Calculated properties

Calculations on an O atom (bonded to 2 In and 1 Ga; 3.71 Å from the defect) at interstitial H (charge -1; as a hydroxyl; nearest metals Zn at 2.5 Å, In at 2.5 Å, In at 2.7 Å, Zn at 2.7 Å and Zn at 2.8 Å) in amorphous InGaZnO4 (cooled at 270 K/ps) with HSE06 on r2SCAN geometries (remark: such values missed their lab check; a learned potential made the glass; the structure isn't a minimum in HSE06; it may ionize in a larger cell; metals trap two of the electrons, and in HSE06 such forms are almost never as stable as charge +1; includes a lasting rearrangement of the glass) yield a ¹⁷O quadrupole coupling constant (C_Q) of 5.91 MHz.

Calculations on an O atom (bonded to 2 In, 1 Ga and 1 Zn; 3.04 Å from the defect) at interstitial H (charge -1; as H on metal; nearest metals Zn at 1.8 Å, In at 1.8 Å, Ga at 2.3 Å, Zn at 2.6 Å and In at 3.5 Å) in amorphous In-Ga-Zn oxide (In:Ga:Zn = 3:1:2) with DFT (r2SCAN) (remark: such values missed their lab check; a learned potential made the glass; usually not the lowest form at this charge) yield a ¹⁷O quadrupole coupling constant (C_Q) of 2.15 MHz and an EFG asymmetry parameter η of 0.37.

With LAK on r2SCAN geometries, we obtain for an O atom (bonded to 2 In, 1 Ga and 1 Zn; 3.39 Å from the defect) at an O vacancy holding one H (charge +1; as H on metal; the missing O was bonded to 2 In and 2 Zn; nearest metals Zn at 1.9 Å, In at 2.1 Å, In at 2.5 Å, Zn at 3.0 Å and Ga at 3.4 Å) in a-InGaZnO (In:Ga:Zn = 1:1:2) (remark: such values missed their lab check; a learned potential made the glass; the sign means little, as η is near 1) a ¹⁷O quadrupole coupling constant (C_Q) of -1.93 MHz.

Calculations on an O atom (bonded to 1 In, 1 Ga and 2 Zn at 1.84 to 2.34 Å) in a-InGaZnO (In:Ga:Zn = 1:3:6) (melt-quench model no. 1, without defects) with LAK on r2SCAN geometries (remark: such values missed their lab check; a learned potential made the glass) yield a ¹⁷O quadrupole coupling constant (C_Q) of -3.32 MHz.

With HSE06 on r2SCAN geometries, we obtain for an O atom (bonded to 2 In and 1 Zn at 1.96 to 2.08 Å) in a-InGaZnO (In:Ga:Zn = 4:2:3) (melt-quench model no. 5, without defects) (remark: such values missed their lab check; a learned potential made the glass) a ¹⁷O quadrupole coupling constant (C_Q) of 3.93 MHz.

Calculations on an O atom (bonded to 2 In and 1 Ga at 1.85 to 2.12 Å) in a-InGaZnO (In:Ga:Zn = 2:2:1) (melt-quench model no. 6, without defects) with HSE06 on r2SCAN geometries (remark: such values missed their lab check; a learned potential made the glass) yield a ¹⁷O quadrupole coupling constant (C_Q) of 4.75 MHz.

Calculations on an O atom (bonded to 3 Ga; 2.56 Å from the defect) at interstitial H (charge +1; as a hydroxyl; nearest metals Ga at 2.5 Å, Ga at 2.5 Å, Ga at 2.7 Å, Ga at 3.3 Å and Ga at 3.5 Å) in amorphous In-Ga oxide (In:Ga = 1:2) with HSE06 on r2SCAN geometries (remark: such values missed their lab check; a learned potential made the glass) yield a ¹⁷O quadrupole coupling constant (C_Q) of 4.71 MHz.

With LAK on r2SCAN geometries, we obtain for an O atom (bonded to 1 In and 3 Zn; 2.84 Å from the defect) at interstitial H (charge -1; as H on metal; nearest metals Zn at 1.6 Å, Zn at 1.8 Å, In at 2.2 Å, Zn at 2.6 Å and Zn at 3.4 Å) in amorphous In-Zn oxide (In:Zn = 1:3) (remark: such values missed their lab check; a learned potential made the glass; usually not the lowest form at this charge; includes a lasting rearrangement of the glass) a ¹⁷O quadrupole coupling constant (C_Q) of -3.56 MHz.